DFT results

compound, symmetry, system, functional, net magnetization [Bohr magnetons per atom]
ScMn6Al2Ge4, P-6m2, antiferromagnetic order between adjacent (0001) planes, DFT-PBEsol, 0.0